Simulation summary

We ran r2SCAN+rVV10 on Li2Pb2O3 (space group P21/c, #14) and found that its electron effective mass along b is 0.48 mₑ, its electron effective mass me* at 12° from c is 0.79 mₑ and its CB effective mass me* at 12° from the a* direction is 1.3 mₑ.
When K2Be2Si3O9 (space group P21/c, #14) is calculated with r2SCAN, the electron effective mass me* at 10° from c is 0.52 mₑ and the electron mass transverse to that direction is 0.53 mₑ.
When Ba2ZnZrTe5 (space group Cmc21) is calculated with r2SCAN+rVV10, the electron effective mass along the a axis is 0.19 mₑ, the effective mass of electrons along the crystallographic c axis is 1.4 mₑ and the electron effective mass along b is 13 mₑ.
When C16H12Ca3N2O16 (space group P-1, #2) is calculated with r2SCAN+rVV10, the electron effective mass along the a axis is 2.4 mₑ and the electron effective mass me* at 9° from c is 13 mₑ.
When Zn2FeAl3O8 (space group R-3m) is calculated with r2SCAN+U, the in-plane electron effective mass m*ab is 7.7 mₑ.
When Ti2VO2(PO4)2 (space group P21/c, #14) is calculated with r2SCAN+U, the electron effective mass along b is 5.2 mₑ, the [101]-direction electron mass is 6.2 mₑ and the [10−1]-direction electron mass is 29 mₑ.
When Ba8AsP3Cl4 (space group R-3m, #166) is calculated with r2SCAN+rVV10, the in-plane electron effective mass m*ab is 0.49 mₑ and the effective mass of electrons along the crystallographic c axis is 0.46 mₑ.
We ran r2SCAN+rVV10 on Tl3PmAc2Se6 (space group C2/m, #12) and found that its me* at 3° from a is 0.54 mₑ, its electron effective mass along b is 0.86 mₑ and its me* at 3° from the ab-plane normal is 1.7 mₑ.
We ran r2SCAN+rVV10 on Cs4Sb2O5 (space group Cm) and found that its [101]-direction electron mass is 0.63 mₑ, its electron effective mass along b is 2.2 mₑ and its me* (15° from [10−1]) is 3.5 mₑ.
When LiHgInF6 (space group P42nm, #102) is calculated with r2SCAN, the in-plane electron effective mass m*ab is 0.56 mₑ and the effective mass of electrons along the crystallographic c axis is 0.54 mₑ.
We ran r2SCAN on Na2MoF8 (space group P1) and found that its me* at 10° from a is 6.4 mₑ and its me* at 18° from b is 10 mₑ.
We ran r2SCAN+rVV10 on ZnCl6 (space group P-1, #2) and found that its me* at 19° from the ab-plane normal is 0.32 mₑ, its me* (6° from [1−10]) is 3.2 mₑ and its me* (31° from [11−1]) is 10 mₑ.
When CuAsSe2 (space group Pna21, #33) is calculated with r2SCAN, the effective mass of electrons along the crystallographic c axis is 0.67 mₑ, the electron effective mass along b is 0.73 mₑ and the electron effective mass along the a axis is 0.77 mₑ.
When Li2MnGe3O8 (space group R-3m, #166) is calculated with r2SCAN+U, the in-plane electron effective mass m*ab is 0.38 mₑ and the effective mass of electrons along the crystallographic c axis is 0.49 mₑ.
We ran r2SCAN on Sr3Ga10TiO20 (space group C2/m) and found that its effective mass of electrons along the crystallographic c axis is 1.2 mₑ, its electron effective mass along b is 24 mₑ and its electron effective mass m* parallel to the reciprocal axis a* is 38 mₑ.
We ran r2SCAN+rVV10 on KNaBeBr4 (space group P21/m, #11) and found that its electron effective mass me* at 17° from c is 0.33 mₑ, its CB effective mass me* at 17° from the a* direction is 0.35 mₑ and its electron effective mass along b is 0.37 mₑ.
We ran r2SCAN on FrMgInF6 (space group Imma, #74) and found that its electron effective mass along b is 0.54 mₑ, its electron effective mass along the a axis is 0.57 mₑ and its effective mass of electrons along the crystallographic c axis is 0.61 mₑ.
When KBeInF6 (space group P21/m, #11) is calculated with r2SCAN, the electron effective mass along b is 0.58 mₑ, the me* at 5° from the ab-plane normal is 0.83 mₑ and the me* at 5° from a is 0.92 mₑ.
When MnTiSnO6 (space group P42nm) is calculated with r2SCAN+U, the in-plane electron effective mass m*ab is 0.89 mₑ and the effective mass of electrons along the crystallographic c axis is 3.0 mₑ.
When RbCePo2 (space group P63/mmc, #194) is calculated with r2SCAN+rVV10, the in-plane electron effective mass m*ab is 13 mₑ.
We ran r2SCAN+U on Ba8V7O22 (space group C2/m, #12) and found that its electron effective mass along b is 3.5 mₑ and its electron effective mass along the a axis is 22 mₑ.
When Ag3InF6 (space group P21/c, #14) is calculated with r2SCAN, the electron effective mass along b is 0.44 mₑ, the CB effective mass me* at 16° from the a* direction is 0.45 mₑ and the electron effective mass me* at 16° from c is 0.49 mₑ.
We ran r2SCAN on ScWN3 (space group P21/m) and found that its electron effective mass along b is 0.56 mₑ, its me* at 16° from the ab-plane normal is 0.82 mₑ and its me* at 16° from a is 1.3 mₑ.
When BaRuOF4 (space group Pbcm) is calculated with r2SCAN, the effective mass of electrons along the crystallographic c axis is 27 mₑ and the electron effective mass along the a axis is 40 mₑ.